Simulation summary

Crystal  Case  Method  Highest occupied energy level of the slab relative to vacuum after the reaction step and removal of any gaseous product [eV]  E_LUMO − E_vac of the slab (after the step, any gaseous product desorbed) [eV]  Dipole moment change Δμz per cell (z pointing out of the surface, after minus before the step, any volatile product removed) [e Å]
α-cristobalite SiO2(101) with 4.9 Cl per nm²  etch step (*O)3SiCl + HCl(g) + H2O(g) → (*O)2SiCl2 + *OH + H2O(g) (HCl breaking the Si-O back bond, with H2O as the proton's relay), 1.63 nm² cell  r²SCAN+rVV10  -8.31  -1.69  0.07